DFT-r2SCAN gives tetragonal RhZr4Ge [I422, No. 97] a lattice constant a of 6.602 Å, a lattice constant c of 5.456 Å, a density of 7.548 g/cm³, a mean distance to the nearest neighbour of 2.798 Å and a shortest distance between two atoms of 2.728 Å.
DFT-r2SCAN predicts that As substituting for P (site 3 of 3) in In7NP6 [Cm] (1 in 12) has a lattice constant a of 7.063 Å, a lattice constant b of 28.79 Å, a lattice constant c of 4.091 Å, a mean distance from the doped site to its 4 nearest neighbours of 2.619 Å and a change in volume per atom of 0.717 %.